[transition-state theory on rev-vdW-DF2//r2SCAN+rVV10] clean ruthenium (0001) surface, tricarbonyl(trimethylenemethane)ruthenium adsorbed on a full inhibitor layer of benzenethiol (bound by PhSH → C6H5S* + ½ H2; 1.9 per nm²), 1.57 nm² cell, gas at 10 Pa (remark: not checked against measurements; with estimated vibrations): log10 of the equilibrium fractional coverage of the molecular (non-dissociated) precursor state at 250 °C, ignoring its reactions = -9.6
[transition-state theory on optB88-vdW//r2SCAN+rVV10] clean copper (111) surface, bis(2,4-dimethylpentadienyl)ruthenium adsorbed on a full inhibitor layer of aniline (bound by aniline → C6H6N* + ½ H2; 5.4 per nm²), 1.48 nm² cell, gas at 10 Pa (remark: not checked against measurements; with estimated vibrations): log10 of the equilibrium fractional coverage of the molecular (non-dissociated) precursor state at 250 °C, ignoring its reactions = -9.4
[transition-state theory on optB88-vdW//r2SCAN+rVV10] β-Si₃N₄(0001) (surface coverage per nm²: 6.0 Cl, 6.0 NH), tricarbonyl(trimethylenemethane)ruthenium adsorbed, 1.50 nm² cell, gas at 10 Pa (remark: not checked against measurements): log10 of the equilibrium fractional coverage of the molecular (non-dissociated) precursor state at 250 °C, ignoring its reactions = -9.1
[transition-state theory on rev-vdW-DF2//r2SCAN+rVV10] bare TiN(100), MoCl5 adsorbed on a full inhibitor layer of diethyl sulfide (bound by Et2S → C2H5S* + C2H5*; 2.2 per nm²), 1.78 nm² cell, gas at 10 Pa (remark: not checked against measurements; with estimated vibrations): log10 of the equilibrium fractional coverage of the molecular (non-dissociated) precursor state at 400 °C, ignoring its reactions = 0.0